According to DD-PBE0 on HSE06 geometries, the point defect V$_\text{Zn}$ in ZnO (charge +1, spin 3/2, about C3v symmetry, nucleus: Zn with 4 O at 1.96 to 1.98 Å, 3.58 Å from the atom with the most spin, mean of 3 alike) (remark: the isotropic part lacks core polarization) has an isotropic ⁶⁷Zn hyperfine coupling a of -0.66 MHz and an axial ⁶⁷Zn hyperfine coupling b (A∥ = a + 2b) of 0.05 MHz.

At the HSE06 hybrid DFT level, the point defect Ga$_\text{i}$ in InGaZnO$_4$ (P2/m) (Ga and Zn ordered in rows, charge +2, spin 1/2, about Cs symmetry, nucleus: Zn with 5 O at 1.93 to 2.14 Å, 4.81 Å from the atom with the most spin, mean of 2 alike) (remark: this charge is never the stable one; the isotropic part lacks core polarization) shows an isotropic ⁶⁷Zn hyperfine coupling a of 7.67 MHz and an axial ⁶⁷Zn hyperfine coupling b (A∥ = a + 2b) of 0.27 MHz.